| Crystal | System | Functional | Remark | Intensity-weighted mean harmonic frequency [1/cm] |
|---|---|---|---|---|
| amorphous SiO2 with 4.1 OH per nm² | band of the Si-O stretch of OH bonded to Si (the 2nd highest in wavenumber of 3 such; 2 modes per cell) at the reacting site before the step O-H* + O-SiMe2(NMe2)* → (O)2SiMe2* + HNMe2 (earlier: SiMe2(NMe2)2 binds at O-H and loses NMe2 as HNMe2), 1.5 nm² cell | DFT (PBEsol) | such values missed their lab check in r2SCAN+rVV10; one small patch, and a learned potential made the glass | 984 |